* amorphous InGaZnO4 with a low mass density of 4.75 g cm⁻³, O atom (bonded to 2 In and 2 Zn at 1.98 to 2.20 Å), defect-free, quenched sample 2: r2SCAN with semicore states (remark: such values missed their lab check; a learned potential made the glass) quadrupole coupling C_Q of ¹⁷O -2.46 MHz